Simulation summary

crystal	system	theory	result
aqueous [Cr(OH)2(H2O)3]	square pyramidal, quintet	ωB97M-V/SMD//B3LYP-D4 with no outer waters	IAO charge on Cr 1.20 e; average net charge per OH⁻ ligand from IAO population analysis -0.75 e; average net charge per water ligand from IAO population analysis 0.10 e; charge of the most positive hydrogen atom in the intrinsic atomic orbital basis 0.432 e; spin population on Cr 3.88
[CrO2F2] (solvent: water)	tetrahedral, singlet	ωB97M-V/SMD//B3LYP-D4 with no outer waters	IAO charge on Cr 1.61 e; ⟨q_IAO⟩ of the F ligands -0.46 e; average IAO charge per oxo ligand -0.35 e